Calculated properties

## gaseous SnF(NH2)3, name: triamidofluorotin
B2GP-PLYP-D3(BJ)//ωB97X-D3(BJ) results
remark: not checked against measurements
ionisation energy (vertical): 10.14 eV
adiabatic ionization potential: 8.95 eV
adiabatic electron affinity Eea: 0.50 eV
negative-ion vertical detachment energy: 2.00 eV